Simulation summary

Calculations on an O atom (bonded to 1 In and 2 Ga; 3.99 Å from the defect) (the lower in coupling of 2 such) at interstitial H (charge +1; as a hydroxyl; nearest metals Ga at 2.4 Å, Ga at 2.6 Å, Ga at 2.7 Å, In at 2.8 Å and In at 2.9 Å) in a-In-Ga-O (cation ratio In:Ga = 1:5) with LAK on r2SCAN geometries (remark: such values missed their lab check; a learned potential made the glass) yield a quadrupole coupling C_Q of ¹⁷O of 4.25 MHz.
Calculations on an O atom (bonded to 2 Ga and 1 Zn at 1.83 to 1.98 Å) in amorphous In-Ga-Zn oxide (In:Ga:Zn = 2:3:1) (defect-free, quenched sample 5) with r2SCAN (remark: such values missed their lab check; a learned potential made the glass) yield a quadrupole coupling C_Q of ¹⁷O of 6.11 MHz and a field-gradient asymmetry η of 0.27.
With r2SCAN, we obtain for an O atom (bonded to 4 In; 3.64 Å from the defect) at interstitial H (charge -1; as a hydroxyl; nearest metals Zn at 2.4 Å, In at 2.6 Å, In at 2.9 Å, In at 3.0 Å and In at 3.0 Å) in a-In-Zn-O (cation ratio In:Zn = 5:1) (remark: such values missed their lab check; a learned potential made the glass; the structure isn't a minimum in HSE06; it may ionize in a larger cell; metals trap two of the electrons, and in HSE06 such forms are almost never as stable as charge +1; includes a lasting rearrangement of the glass) a quadrupole coupling C_Q of ¹⁷O of 0.85 MHz and a field-gradient asymmetry η of 0.66.
With r2SCAN, we obtain for an O atom (bonded to 1 In, 1 Ga and 1 Zn at 1.83 to 2.06 Å) in amorphous In-Ga-Zn-O (In:Ga:Zn = 1:4:1) (no defects, quench #7) (remark: such values missed their lab check; a learned potential made the glass) a quadrupole coupling C_Q of ¹⁷O of 4.98 MHz and a field-gradient asymmetry η of 0.71.
Calculations on an O atom (neighbours Ga at 1.81 Å (which has 4 O), Zn at 1.91 Å (4 O), Zn at 1.96 Å (4 O); 2.28 Å from the defect) at an O vacancy (charge +2; the missing O was bonded to 2 Ga and 1 Zn; nearest metals Ga at 2.0 Å, Ga at 2.1 Å, Zn at 2.1 Å, Ga at 2.2 Å and Ga at 3.2 Å) in a-Ga-Zn-O (cation ratio Ga:Zn = 1:1) with r2SCAN (remark: such values missed their lab check; a learned potential made the glass; includes a lasting rearrangement of the glass; the sign means little, as η is near 1) yield a quadrupole coupling C_Q of ¹⁷O of 4.80 MHz and a field-gradient asymmetry η of 0.91.
Calculations on an O atom (bonded to 3 Ga; 2.87 Å from the defect) at an O vacancy (charge +2; the missing O was bonded to 2 Ga and 1 Zn; nearest metals Zn at 2.1 Å, Ga at 2.4 Å, Ga at 2.6 Å, Ga at 2.9 Å and Ga at 3.2 Å) in a-Ga-Zn-O (cation ratio Ga:Zn = 5:1) with HSE06 on r2SCAN geometries (remark: such values missed their lab check; a learned potential made the glass) yield a quadrupole coupling C_Q of ¹⁷O of 6.62 MHz.
With r2SCAN, we obtain for an O atom (bonded to 1 In, 1 Ga and 2 Zn; 2.90 Å from the defect) at interstitial H (charge -1; as H on metal; nearest metals Zn at 1.7 Å, In at 1.9 Å, Zn at 2.9 Å, Zn at 3.4 Å and Ga at 3.5 Å) in amorphous In-Ga-Zn-O (In:Ga:Zn = 2:1:3) (remark: such values missed their lab check; a learned potential made the glass; usually not the lowest form at this charge; includes a lasting rearrangement of the glass) a quadrupole coupling C_Q of ¹⁷O of -1.97 MHz and a field-gradient asymmetry η of 0.56.
Calculations on an O atom (bonded to 2 In and 1 Ga at 1.82 to 2.27 Å) in amorphous In-Ga-Zn oxide (In:Ga:Zn = 3:2:1) (defect-free, quenched sample 6) with r2SCAN (remark: such values missed their lab check; a learned potential made the glass) yield a quadrupole coupling C_Q of ¹⁷O of 5.23 MHz and a field-gradient asymmetry η of 0.44.